Computed values

r2SCAN meta-GGA predicts that a Si dangling bond (backed by three Si, a centre of the Pb family) near the interface of Si2N2O on a Si(001) substrate (0.9 Å into the Si from interface 1) (remark: one site in one model; shallow levels aren't counted) has a stable charge state throughout the Si band gap of 0.00 e. HSE06 hybrid DFT predicts that a Si dangling bond (backed by two Si and one O) with added SH near the interface of HfO2 on Si(001) (0.5 Å into the Si from interface 1, the upper (001) face of Si against HfO2) (remark: one site in one model; shallow levels aren't counted; a lower structure may be missing; the passivant also bonds to other atoms) has a stable charge state throughout the Si band gap of 0.00 e. HISS gives a regular silicon-silicon bond with extra sulfur close to the interface between SiO2 and Si(001) (model 3) (1.6 Å into the Si from interface 1) (remark: one site in one model; shallow levels aren't counted) a stable charge state throughout the Si band gap of 0.00 e. TASK gives interstitial O near the interfaces of the HfO2/SiO2 stack on Si(001) (3.5 Å into the Si from interface 1, the upper (001) face of Si against SiO2, bonded to 2 Si at charge 0) (remark: one site in one model; shallow levels aren't counted) a stable charge state throughout the Si band gap of 0.00 e. r2SCAN meta-GGA predicts that a Si dangling bond (backed by three Si, a centre of the Pb family) with added OH near the interface of Si4O5N2 on a Si(001) substrate (0.9 Å into the Si from interface 1) (remark: one site in one model; shallow levels aren't counted; a lower structure may be missing) has a stable charge state throughout the Si band gap of 0.00 e. r2SCAN meta-GGA predicts that three-coordinate N bonded to three Si atoms in place of a dangling-bond Si near the Al2O3/Si(001) boundary (0.6 Å into the Si from interface 2, the lower (001) face of Si against Al2O3) (remark: one site in one model; shallow levels aren't counted) has a stable charge state throughout the Si band gap of 0.00 e. TASK predicts that an O vacancy near the interface of Hf0.5Zr0.5O2/SiO2 on the (001) surface of Si (1.7 Å into the amorphous SiO2 from interface 3, the second interface of SiO2 with Hf0.5Zr0.5O2, at a site bonded to 2 Si) (remark: one site in one model; shallow levels aren't counted) has a stable charge state throughout the Si band gap of 0.00 e.